First-principles data

Crystal & Case & Method & Remark & Result \\
\hline
bare Ti(0001) & N atom (in H3N2; bonded to 2 H and N, and to Ti of the surface) of the adsorbed product of the step N2H4 → NHNH2* + H* (N2H4 dissociates at a bond to H), coverage 0.84 per nm² & r²SCAN+rVV10 & the product may have lower forms & N–H bond length 1.02 Å; r(N-N) 1.46 Å; adsorbate–substrate bond distance d(N–Ti) 2.17 Å; z coordinate relative to the highest non-hydrogen atom of the slab without adsorbate 2.2 Å \\
α-cristobalite SiO2(101) with 2.4 OSiMe3 and 2.4 OH per nm² & N atom (in a molecule with no bond to the surface; bonded to 2 H and C; accepting an H bond from O) of intact adsorbed BuNH2, coverage 0.61 per nm² & r²SCAN+rVV10 & one of several forms of this termination & N–H bond length 1.02 Å; N–C bond length 1.47 Å; acceptor···H separation in the H bond accepted from O–H 1.56 Å; z coordinate relative to the highest non-hydrogen atom of the slab without adsorbate -2.0 Å \\